DFT results

Sc2RhZn (No. 225) by r2SCAN meta-GGA => cell volume per atom 17.4 Å^3/atom